crystal	symmetry	case	functional	remark	result
zincblende gallium(III) arsenide	-	interstitial H atom (H_i), [defect] = 1×10²⁰ cm⁻³, q = -1, ignoring scattering from mobile carriers	r2SCAN + T-matrix and Boltzmann transport	this method missed its lab check on dopants that give free carriers; the defect's scattering is probably a little low	average rate of phonon scattering by defects at 0.5 THz from bond-stiffness changes alone 0.042 ns⁻¹; average rate of phonon scattering by defects at 1 THz from bond-stiffness changes alone 1.0 ns⁻¹; average rate of phonon scattering by defects at 1.5 THz from bond-stiffness changes alone 33 ns⁻¹; average rate of phonon scattering by defects at 2 THz from bond-stiffness changes alone 71 ns⁻¹; average rate of phonon scattering by defects at 3 THz from bond-stiffness changes alone 41 ns⁻¹; average rate of phonon scattering by defects at 4 THz from bond-stiffness changes alone 89 ns⁻¹
polar orthorhombic (Pca21) ZrO2 with La on 6.25% of the cation sites and compensating vacancies on 1.56% of the O sites	-	(111) film at -1% biaxial strain, one quasi-random Zr30La2O63 cell	r2SCAN+rVV10	not checked against measurements	unit-cell dimension a 5.274 Å; lattice constant b 5.070 Å; c-axis length 5.121 Å
amorphous Si3N4 with 4.3 NH2 and 4.3 NH per nm²	-	surface Si atom (bonded to 3 N, and to F of the adsorbate; 2.4 Å below the adsorbate-free surface's top heavy atom) beside reacted NF3 (split into N2 (with N from the slab, with no bond to the surface), 2 × F (on Si) and HF (with H from the slab, with no bond to the surface)), coverage 0.86 per nm²	HSE06 ΔSCF on r2SCAN+rVV10 geometries	its lab check passed, but had no case like this; one small patch, and a learned potential made the glass; the surface is metastable, as it has a lower form; other products may be lower	EB(Si 2p3/2) (adsorbate-free surface E_vac = 0, calibrated to one experimental line) 105.80 eV; ΔBE(Si 2p3/2) vs. the substrate peak 0.53 eV
solid Ti(C8H11)Br3 (C8H11 has SMILES Cc1cc[c-](C)c1C)	-	molecular crystal, space group P-1, 2 formula units per primitive cell	rev-vdW-DF2	this method missed its lab check on differences between like compounds	ZPE correction to the sublimation energy -1.4 kJ/mol
a-SiO2 slab with 4.1 surface OH per nm²	-	tricarbonyl(trimethylenemethane)ruthenium adsorbed on a full inhibitor layer of benzotriazole (bound by benzotriazole + OH* → C6H4N3* + H2O; 2.1 per nm²), less one molecule per cell,, 1.45 nm² supercell, gas pressure 10 Pa	transition-state theory on r2SCAN+rVV10	not checked against measurements; one patch of a glass that a learned potential made; the reference layer relaxed to a lower form; the slab has a lower form; with estimated vibrations	log10(equilibrium coverage) of the molecularly adsorbed species at 250 °C, as a fraction of sites and with reactions neglected -7.4
amorphous InGaZnO4 quenched at 3 K/ps	-	O atom (bonded to 1 In, 1 Ga and 1 Zn; 2.86 Å from the defect) at an O vacancy holding one H (charge -1; as H on metal; the missing O was bonded to 1 In, 1 Ga and 2 Zn; nearest metals Ga at 1.7 Å, Zn at 1.9 Å, In at 2.4 Å, Zn at 2.5 Å and Ga at 3.5 Å)	r2SCAN meta-GGA	not checked against measurements; a learned potential made the glass; it may ionize in a larger cell; metals trap two of the electrons, and in HSE06 such forms are almost never as stable as charge +1; without the cell's charged background, about 0.2 eV higher per unit of positive charge; with the core hole its sign may differ	ΔEB(O 1s, initial state) with respect to the pristine-film O average -0.65 eV; initial-state O 1s core-level binding energy shift relative to the same atom in the defect-free structure -0.42 eV
TiAl3 (titanium trialuminide)	I4/mmm, no. 139	interstitial N atom (N_i), NH3 and H2 partial pressures of 1 bar each, compound formation neglected	r2SCAN+rVV10 on rescaled r2SCAN geometries	not checked against measurements; beyond the dilute limit, so only a formal value	log₁₀ solubility of N (N/host atomic ratio) at 100 °C 5.9; log₁₀ solubility of N (N/host atomic ratio) at 400 °C 3.8; log₁₀ solubility of N (N/host atomic ratio) at 800 °C 3.0
SiICH2CHCH2* fragmentation step giving CH2CHCH2* + SiI* on a CoSi(100) slab with an Co/Si mixed termination	-	-	rev-vdW-DF2	not checked against measurements	reaction energy E_rxn, non-interacting separate adsorbates 0.21 eV
amorphous In-Zn oxide (In:Zn = 1:3)	-	O atom (bonded to 3 In and 1 Zn; to 3 In and 2 Zn without the defect; 2.68 Å from the defect) at an O vacancy holding two H (charge 0; as two H on metals; the missing O was bonded to 3 In and 1 Zn; nearest metals In at 2.1 Å, Zn at 2.1 Å, In at 2.2 Å, In at 2.6 Å and Zn at 2.9 Å)	LAK on r2SCAN geometries	such values missed their lab check; a learned potential made the glass	¹⁷O quadrupolar coupling constant C_Q 4.83 MHz
charge-compensated Ga-doped tetragonal Hf0.5Zr0.5O2 (P42/nmc) with Ga on 6.25% of cation sites and vacancies on 1.56% of O sites	-	coherent with the (111) plane of the polar phase at +3% biaxial strain, in its own most stable orientation, one SQS supercell (Hf15Zr15Ga2O63)	DFT-LDA	not checked against measurements; the tetragonal cell is distorted, and is tetragonal only on average	shortest axis of the pseudocubic unit cell 5.054 Å; median of the three pseudocubic lattice parameters 5.061 Å; largest pseudocubic lattice parameter 5.181 Å
gaseous Ru(NH3)	-	name: ammineruthenium	ωB97X-D3(BJ)	a ground state's spin is unsure	r(Ru-N) 2.398 Å
clean (-111) facet of m-HfO2	-	reaction Hf* + Htfac(g) → Hf(tfac)* + H* (on O) (tfac = trifluoroacetylacetonate) at a top Hf atom (originally bonded to 6 O), in-plane supercell area: 1.31 nm2	HSE06-D3(BJ)//r2SCAN+rVV10	not checked against measurements	reaction energy of ligand uptake -2.91 eV
gas-phase ion-pair formation e⁻ + tmeda → (CH3)2NCH2CH2⁺ (rearranged) + NMe2⁻ + e⁻	-	parent molecule: tetramethylethylenediamine	PBE0-D3(BJ)//ωB97X-D3(BJ)	not checked against measurements	0 K thermochemical threshold energy 7.43 eV
W	Im-3m	Ag on W's site	RPBE	the same calculation in PBEsol missed its lab check	V_rel 1.4 Å³; rate of change of formation energy with (110) in-plane biaxial tensile strain -30 meV/%; strain coefficient of the formation energy for uniaxial stress along [100], tension positive -11 meV/%
gas-phase reaction WI6 → WI5 + I	-	-	PBE0-D3(BJ)	-	bond dissociation enthalpy at 298 K 62.4 kJ/mol; reaction entropy at 298 K and 1 bar 157 J/(mol K)
Tl + Bi system (two neutral atoms in free space)	-	lowest unrestricted SCF solution located	scalar-relativistic CCSD(T)	unlike r2SCAN's	net number of unpaired spins at a separation of 2.2 Å 0.00
SiHCH3* fragmentation step giving CH3* + SiH* on a NiSi(111) slab with an Ni/Si mixed termination	-	-	rev-vdW-DF2	-	length of the breaking C-Si bond in the transition state 2.19 Å; absolute value of the transition-state imaginary frequency, frozen slab 253 cm^-1; net QTAIM charge on the adsorbate in the transition state -0.15 e; zero-point energy contribution to the forward activation barrier -0.04 eV
Al-doped rutile TiO2 with 1 Al replacing Ti and 1 interstitial H per 8 formula units	-	(101) layer lattice-matched by strain to MoO2, lowest in energy of the arrangements tried, space group P1, parent rutile cell axes, single domain under constant strain at 0 K	r2SCAN+rVV10 with PBEsol's Born charges and ε∞	this method missed its lab check; for one orientation of the dopants; the cell is polar, so this may be a frozen ferroelectric's response; r2SCAN+rVV10 missed a lab check of how strain shifts anatase's soft mode; undoped rutile TiO2 comes out much too soft	induced polarization along the film normal at E = 1 MV/cm (softer bias polarity) 6.15 μC/cm²; out-of-plane energy storage density at 1 MV/cm (softer polarity) 3.07 J/cm³
an adatom of Sn on free-standing monolayer 2H-WS2	-	-	r2SCAN+rVV10	such values missed their lab check	(+/2+) charge transition level above the VBM -0.33 eV; (+/2+) charge transition level below the CBM 2.30 eV; absolute (+2/+1) transition level (vacuum level = 0) -6.28 eV; (0/+) charge transition level above the VBM 0.85 eV; (0/+) charge transition level below the CBM 1.12 eV; absolute (+1/0) transition level (vacuum level = 0) -5.10 eV
Al(CH3)3I(ads) → Al(CH3)3(ads) + I(ads) on the Cu(111) surface	-	-	RPBE//rev-vdW-DF2	this method puts whole depositions too far uphill; an adsorbate has partly split	reaction energy E_rxn, non-interacting separate adsorbates 0.02 eV
clean C54 TiSi2(001) surface	-	Zr atom (bonded to 4 Cl, and to 2 Si and 2 Ti of the surface) of intact adsorbed ZrCl4, coverage = 0.64/nm2	r2SCAN ΔSCF on r2SCAN+rVV10 geometries	its lab check passed, but had no case like this; the thin slab distorts; the surface is metastable, as it has a lower form; partly dissociated, with a bond stretched by over 18%; its calibration, in a metal, may not carry over; less sure for a transition metal in a compound	Fermi-referenced Zr 3d5/2 XPS binding energy calibrated to a single measured peak 179.73 eV
V_O defect in amorphous In-Ga-Zn oxide, In/Ga/Zn = 1/4/1	-	structure 6, 174 atoms per cell	HSE06 + transition-state theory with r2SCAN prefactors	a learned potential made the glass; not checked against measurements; the highest saddle's energy is only estimated	lg(D / cm² s⁻¹) at 100 °C, Fermi level at EC, with trapping at charge 0 -31.1; lg(D / cm² s⁻¹) at 200 °C, Fermi level at EC, with trapping at charge 0 -24.8; lg(D / cm² s⁻¹) at 300 °C, Fermi level at EC, with trapping at charge 0 -20.7; lg(D / cm² s⁻¹) at 400 °C, Fermi level at EC, with trapping at charge 0 -17.7
Ru (0001), bare	-	reaction HfCl4 → HfCl3* + Cl* at a full inhibitor layer of acetylacetone (enol) (bound by Hacac → C5H7O2* + ½ H2; 2.5 per nm²), 1.57 nm² supercell, gas pressure 10 Pa	transition-state theory on optB88-vdW//r2SCAN+rVV10	not checked against measurements; the inhibitors move aside, over an unknown barrier; with estimated vibrations	log10[k(250 °C)/s⁻¹] for the adsorbed precursor state reacting 8.5
the gas-phase reaction BH2N(C(CH3)(NCH(CH3)2))(CH(CH3)2) → BH2N(C(CH3)(NCH(CH3)2))(CHCH3) + CH3	-	-	PBE0-D3(BJ)	not checked against measurements	molar enthalpy of reaction at 298 K 306.5 kJ/mol; reaction entropy at 298 K and 1 bar 170 J/(mol K)
monoclinic gallia	-	interstitial O next to Al on the Ga site (O_i–Al_Ga), charge +1, spin 1/2, on the Ga site with 6 O at a mean 2.00 Å, about C1 symmetry, nucleus: O with 3 Ga at 1.89 to 2.09 Å and 1 Al at 1.96 Å, 2.54 Å from the atom with the most spin	HSE06 hybrid DFT	-	isotropic ¹⁷O hyperfine constant A_iso -2.79 MHz; anisotropic ¹⁷O hyperfine coupling constant b (A∥ = a + 2b) -2.72 MHz; ¹⁷O CQ -2.85 MHz; η 0.46; local spin population from Voronoi analysis 0.013 electrons; integrated p spin density inside the atomic PAW sphere 0.012 electrons
amorphous Al2O3 on β-Ga2O3(-201)	-	O atom (bonded to 3 Ga at 1.83 to 1.95 Å; 2.9 Å from the defect's centre; 3.5 Å into the β-Ga2O3 from the interface) at an O vacancy with added H (charge +1; 1.0 Å into the β-Ga2O3 from the interface) in a stack	HSE06 ΔSCF	atoms' shifts narrowly missed their lab check; one small model of the interface; the glass has partly ordered	core-level O 1s binding-energy shift (relative to the mean line inside the β-Ga2O3 without the defect) 0.58 eV
2-atom rhodium cluster supported on bare β-Mo2N(001)	-	lowest-energy geometry found, no chemical reaction with the support	r2SCAN+rVV10	this method missed its lab check; rests on an intact structure that is metastable against reacting with the surface; the slab's magnetism may be an artefact	energy gain per atom on clustering of isolated adatoms (positive if clustering is favorable) -0.30 eV; E_detach (one atom to an isolated adatom) -0.59 eV; energy per atom relative to the bulk metal 0.94 eV; mean adsorption energy per atom relative to free atoms (positive = exothermic) 4.85 eV
Nb(110) with a terrace F density of 3.3 per nm²	-	etch step *NbOF2 + *F → NbOF3(g) (the Nb is an adatom, and takes F from the terrace), in-plane supercell area: 1.23 nm2	r2SCAN+rVV10	its electronic state is in doubt	q_Bader(F, reacting atom) at the TS -0.77 e
amorphous phase of In-Ga-Zn-O with 5:1:3 cation stoichiometry	-	O atom (bonded to 3 In; 3.41 Å from the defect) at an O vacancy (charge 0; the missing O was bonded to 4 In; nearest metals In at 1.8 Å, In at 2.2 Å, In at 2.3 Å, In at 2.5 Å and In at 3.7 Å)	LAK on r2SCAN geometries	such values missed their lab check; a learned potential made the glass	¹⁷O quadrupolar coupling constant C_Q 5.65 MHz
single Mo atom on freestanding graphene containing a V6 pore (one missing hexagon)	-	at the relaxed adatom position	r2SCAN+rVV10	-	atoms-in-molecules (AIM) charge on Mo 1.26 e; minimum Mo–C distance 2.19 Å
gas-phase ion-pair formation e⁻ + InH2(tBu) → InH(tBu)⁺ + H⁻ + e⁻	-	-	r2SCAN-D4//ωB97X-D3(BJ)	not checked against measurements	0 K thermochemical threshold energy 8.20 eV
O-deficient, La-doped monoclinic Hf0.5Zr0.5O2 (P21/c), 6.25% of cation sites holding La and 1.56% of O sites empty for charge neutrality	-	coherent with the (001) plane of the polar phase at +1% biaxial strain, in its own most stable orientation, one SQS supercell (Hf15Zr15La2O63)	r2SCAN meta-GGA	not checked against measurements	total energy difference with respect to the Pca2_1 ferroelectric film -22.9 meV per formula unit